TcAl2 (I4/mmm) was studied in r2SCAN, where its enthalpy of formation equals -0.46 eV per atom.
Within r2SCAN+rVV10, the (111) surface of Sc2Au2Tl (P4/mbm) is found to have a vacuum work function of 3.77 eV.
Within r2SCAN, Y10Sn4C3 (I4/mmm) is found to have a calculated band-gap energy of 0.00 eV.
The (11-20) surface of TlAuO2 (R-3m) was studied in r2SCAN, where its vacuum work function equals 5.25 eV.
Bi2MgTe4 (R-3m) was studied in r2SCAN+rVV10, where its enthalpy of formation equals -0.48 eV per atom.
Ba2CaMoO6 (Fm-3m) was studied in G₀W₀@r2SCAN, where its calculated Eg (G0W0) equals 3.89 eV.
Within HSE06, Ta2Si2O7 (Cmc21) is found to have an enthalpy of formation of -2.16 eV per atom.
Within r2SCAN, the (210) ZrTiCo4 surface (F-43m) is found to have a surface energy γ of 2.52 J m⁻².